rev-vdW-DF2 gives (CH3)3CNH2 on Rh(111) with 1.3 hfac nm⁻² preadsorbed (1.57 nm² cell, hfac: hexafluoroacetylacetonate) a minimum bond length from adsorbed-species nitrogen to surface rhodium of 2.15 angstrom, a longest C-C bond length in the adsorbate of 1.54 angstrom and an adsorbate C–N bond length of 1.51 angstrom.